{"formula": "Ga2TeSe", "sg": "R3m", "xc": "PBE+D3(BJ)", "elastic constant C33 [GPa]": 34.57, "elastic constant C44 [GPa]": 12.03}
{"formula": "HfSi4C3Ge2", "sg": "R3m", "xc": "rev-vdW-DF2", "density [g/cm³]": 5.490, "mean distance to the nearest neighbour [Å]": 2.102, "lattice constant a [Å]": 3.069, "lattice constant c [Å]": 52.52, "mean distance from the Hf site to its first shell of neighbours [Å]": 2.169}
{"formula": "Mo3WN2", "sg": "C2/m", "xc": "DFT (PBE)", "volume [Å³ per atom]": 12}
{"formula": "Cu3Ni2", "sg": "C2/m", "xc": "DFT (PBE)", "volume [Å³ per atom]": 12}